Simulation summary

| compound | symmetry | case | method | remark | formation energy [eV/atom] | experiment |
|---|---|---|---|---|---|---|
| AlB2-type HfB2 | P6/mmm | - | PET-MAD-S 1.6 (machine-learned potential) | - | -1.1 | formation enthalpy = -336.6 kJ/mol (hexagonal, 298 K) |
| Ag4SbAs | P4mm | - | PET-MAD-S 1.6 (machine-learned potential) | - | 0.1 | - |
| WMoN2 | P-3m1 | - | PBEsol | - | -0.5 | - |
| TaVO$_4$ | Cmmm, #65 | - | PBE | - | -2.6 | - |
| KLaNBr | R3m, #160 | - | rVV10 | doubtful: it includes the strain energy of another functional's geometry | -1.5 | - |
| Ru$_3$Rh$_2$ | C2/m, #12 | - | PBE | - | 0.0 | - |
| ZrGe$_2$SiO$_8$ | C2, #5 | ordered C2 structure with 50% unlike-atom pairs | PW91 | doubtful: it includes the strain energy of another functional's geometry | -2.3 | - |
| PtCo2Ge6 | Immm | - | PBE | - | -0.2 | - |
| AlB$_5$N$_6$ | P31m, #157 | - | PET-MAD-S 1.6 (machine-learned potential) | - | -1.2 | - |
| ordered MoS$_{0.5}$Se$_{1.5}$ | P$\bar{3}$m1, #164 | ordered P$\bar{3}$m1 structure with 5% unlike-atom pairs | PBE+D3(BJ) | - | -0.8 | - |
| SnO$_2$ | P6$_2$22, #180 | - | r²SCAN | - | -1.4 | SnO2 (rutile, P42/mnm): formation enthalpy = -138.8 kcal/mol |
| AuCuSn | I4/mmm, #139 | - | PET-MAD-S 1.6 (machine-learned potential) | - | 0.0 | - |